DFT-LDA gives In3AlN2As2 in Pmm2 a calculated Eg of 0.00 eV.

r2SCAN meta-GGA gives CsHTe in P21/m (at 2 GPa) a calculated Eg of 1.81 eV.

HISS gives Th2NAsO in Cm a calculated Eg of 1.61 eV.

HISS gives Ru3Ge in Pm-3m a calculated Eg of 0.00 eV.

HSE06 hybrid DFT predicts that Rb2Li2ZrS4 in C222 (C222 ordered phase, 50% dissimilar pairs) has a calculated Eg of 3.97 eV.

M06-SX predicts that Se2S in C2 has a calculated Eg of 2.44 eV.

DFT-LDA gives InGa4AlN6 in P3 (-0.5% uniaxial strain along [0001]) a calculated Eg of 1.94 eV.

r²SCAN+D3(BJ) gives TaTi4S7Se3 in P3m1 a calculated Eg of 0.00 eV.

HSE06 hybrid DFT gives SnGeIn2O5 in P3m1 a calculated Eg of 0.87 eV.

HISS gives Zr3Pd4In2 in P-3m1 (at 9 GPa) a calculated Eg of 0.00 eV.

HSE06 hybrid DFT predicts that K2Cd in P6/mmm (at the lattice parameters of K2Ag) has a calculated Eg of 0.00 eV.

r2SCAN meta-GGA predicts that Ba2LaTaO6 in R-3 (remark: doubtful: the cell's symmetry or starting geometry may have kept it from a lower structure) has a calculated Eg of 4.19 eV.

HSE06 hybrid DFT gives Hg7S2Te5 in R3m (pressurized to 0.5 GPa) a calculated Eg of 0.00 eV.

evGW0@r²SCAN predicts that YSc4InN6 in P3m1 has a calculated Eg of 1.37 eV.

HSE06 hybrid DFT gives H4PbNCl3 in R3 a calculated Eg of 3.44 eV.

Hartree-Fock gives HfW2S8 in P-3m1 a calculated Eg of 6.60 eV.

HSEsol predicts that PdAg3Au3In5 in P3m1 has a calculated Eg of 0.00 eV.

WC gives Ba2MgCdAs4 in I-4m2 (at the lattice parameters of Ba2MgZnAs4) a calculated Eg of 0.00 eV.

TPSSh gives Sn2PtS3Se3 in P3m1 a calculated Eg of 0.90 eV.

rVV10 predicts that C6H11NO5 in P1 (+1.5% strain along the [010] axis, no transverse cell relaxation) has a calculated Eg of 4.68 eV.

v2-sregTM predicts that TiMnCo4Sn2 in P4/nmm has a calculated Eg of 0.00 eV.

rVV10 gives C2H12Ga2N2 in P21/c a calculated Eg of 4.53 eV.

r²SCAN0 gives Rb2AgCrI6 in P-3m1 a calculated Eg of 2.47 eV.

HSE06 hybrid DFT gives VCrPt6 in P-6m2 a calculated Eg of 0.00 eV.

HSE06 hybrid DFT predicts that CuMoSe4 in P1 (P1 ordered phase, 50% dissimilar pairs) has a calculated Eg of 0.00 eV.

DFT (PBEsol) predicts that Ba2Bi2O5 in Ima2 (biaxially strained by -1.5% in the (001) plane) has a calculated Eg of 1.11 eV.

HSE06 hybrid DFT gives HgMoO4 in P2/c a calculated Eg of 2.99 eV.

r²SCAN+D4 gives SrMg2Hg2 in I4/mmm (biaxially strained by +2.4% in the (100) plane) a calculated Eg of 0.00 eV.

rSCAN predicts that PtInSi in P4/nmm has a calculated Eg of 0.00 eV.

r2SCAN meta-GGA gives HfPdMnGa in F-43m a calculated Eg of 0.00 eV.

HSE06 hybrid DFT gives GdNb2Al4 in I4/mmm a calculated Eg of 0.00 eV.

TPSS predicts that YPd2 in Fd-3m has a calculated Eg of 0.00 eV.